We ran r²SCAN on HSE06 geometries on the N–Mg complex (N_O–Mg_Hf) in baddeleyite-type HfO2 (charge 0, spin 1/2, on the O site with 3 Hf at a mean 2.08 Å, about C1 symmetry, nucleus: Hf with 6 O at 2.04 to 2.27 Å and 1 N at 2.24 Å, 2.24 Å from the atom with the most spin) and found that its net spin on the atom (in its Voronoi cell) is -0.004 electrons.

We ran r2SCAN on an O atom (bonded to 1 In and 4 Zn; 3.12 Å from the defect) at an O vacancy with one H 3.8 Å away (charge -1; as H on metal; the missing O was bonded to 1 In, 1 Ga and 2 Zn; the metals nearest to the vacant site are Zn at 1.6 Å, In at 1.6 Å, Zn at 2.1 Å, Zn at 2.4 Å and Ga at 2.9 Å) in amorphous phase of In-Ga-Zn-O with 1:1:4 cation stoichiometry (remark: not checked against measurements; a learned potential made the glass; it may ionize in a larger cell; metals trap two of the electrons, and in HSE06 such forms are almost never as stable as charge +1; without the cell's charged background, about 0.2 eV higher per unit of positive charge; with the core hole its sign may differ) and found that its initial-state O 1s binding-energy shift (relative to its element's mean in the defect-free film) is 0.11 eV and its initial-state O 1s binding-energy shift (relative to the same atom without the defect) is 0.02 eV.

We ran HSE06 ΔSCF on r²SCAN+rVV10 geometries on a surface O atom (bonded to 2 Ti, and to Mo of the adsorbate; 0.9 Å below the adsorbate-free surface's top heavy atom) beside intact adsorbed MoO2Cl2 on hydroxylated anatase TiO2(001) at a terminal OH coverage of 4.7 nm⁻² (coverage 0.78 per nm²) (remark: its lab check passed, but had no case like this; the real surface's full reconstruction is left out) and found that its core-level O 1s binding energy (from the vacuum level of the adsorbate-free surface, calibrated to one measured line) is 536.59 eV and its core-level O 1s binding-energy shift (relative to the substrate's own line) is 0.83 eV.

When the Ti–C complex (Ti_Al–C_N) in wurtzite AlN (charge +1, spin 1/2, about C3v symmetry, nucleus: Al with 4 N at 1.89 to 1.90 Å, 2.97 Å from the atom with the most spin) is calculated with r²SCAN on HSE06 geometries (remark: the isotropic part lacks core polarization), the isotropic ²⁷Al hyperfine coupling a is 9.36 MHz and the axial ²⁷Al hyperfine coupling b (A∥ = a + 2b) is 0.38 MHz.

We ran HSE06 on r²SCAN+rVV10 geometries on La-P co-doped Pbcn HfO2 (3.12 cat.% La, 3.12 cat.% P) (stress-free, one quasi-random Hf30LaPO64 cell) (remark: not checked against measurements) and found that its calculated band gap (counting any defect levels) is 6.14 eV.

When the gas-phase reaction FeCp2 → FeCp + Cp is calculated with a collision-limit estimate on r²SCAN-D4//PBE0-D3(BJ) (remark: not checked against measurements; a ground state's spin is unsure), the log10 of an upper bound on the high-pressure rate constant in s⁻¹ (200 °C) is -26.7.

We ran HSE06 on a Ga vacancy with added 3 H near the interface of amorphous Al2O3 on amorphous InGaZnO4 (2.2 Å into the amorphous InGaZnO4 from interface 1) (remark: one site in one model; this method missed its lab check) and found that its isotropic O-17 hyperfine coupling of the atom with the most spin (charge state +1) is -68.1 MHz.

We ran r2SCAN on Mg diffusion along the coincidence interface of Cu(111) with bcc Ta(110) (matched at 14:10 surface cells, rotated by 10.2°, Ta strained by 3.1% and -2.7%) (remark: this method missed its lab check; an idealized interface) and found that its energy of the substitutional Mg above the most stable state of Mg there is 0.00 eV and its energy of the pair of substitutional Mg and a vacancy on Cu sites above the most stable state of Mg there is 0.37 eV.

We ran HSE06 ΔSCF on r²SCAN+rVV10 geometries on an O atom (in O3; bonded to O, and to Si of the surface) of reacted O3 (turned into ClO3 (with Cl from the slab, on Si)) on Cl-terminated α-cristobalite SiO2(101) (4.9 Cl/nm²) (coverage 0.61 per nm²) (remark: its lab check passed, but had no case like this; other products may be lower; less sure, as electrons probably drifted into a level that the hole pulls down) and found that its core-level O 1s binding energy (from the vacuum level of the adsorbate-free surface, calibrated to one measured line) is 538.49 eV and its core-level O 1s binding-energy shift (relative to the substrate's own line) is 0.08 eV.

When the reaction Rh(MeCp)(chd)* → Rh(MeCp)* + chd* on Rh(111) precovered with 7.6 O per nm² (1.57 nm² cell, chd: 1,3-cyclohexadiene) is calculated with rev-vdW-DF2 (remark: this method missed its lab check on clean surfaces' barriers; the layer has a lower arrangement that the search missed; the search may have missed a lower arrangement of the layer; DFT didn't follow the whole path; it binds differently on the clean surface; the clean surface's value is doubtful), the energy of the transition state less that on the clean surface, both relative to the gas is -0.04 eV.

We ran LAK ΔSCF on r²SCAN geometries on the nearest metal to an H on metal at an O vacancy holding one H (charge -1; with two electrons trapped on metals) in amorphous gallium zinc oxide with an atomic Ga:Zn ratio of 1:2 (remark: not checked against measurements; a learned potential made the glass; some sites may ionize in a larger cell; some sites include a lasting rearrangement of the glass; most sites are probably less stable than at charge +1) and found that its scatter (1σ) of the core-level Ga 2p binding-energy shift (over 10 sites where that is Ga) is 0.38 eV and its scatter (1σ) of the core-level Zn 2p binding-energy shift (over 13 sites where that is Zn) is 0.19 eV.

We ran optB88-vdW//rev-vdW-DF2 on CH3CH(CH3)OH(a) → CH3C(CH3)OH(a) + H(a) on the Mo(110) surface with a preadsorbed iodine density of 5.3 atoms/nm² (1.12 nm² cell) (remark: the same calculation in rev-vdW-DF2 missed its lab check on clean surfaces' barriers; the layer rearranges into a higher form than its reference, and a lower one may exist) and found that its activation barrier from the adsorbed reactant is 1.81 eV, its energy of the transition state relative to the gas-phase reactant is 1.00 eV and its energy of the transition state less that on the clean surface, both relative to the gas is 1.13 eV.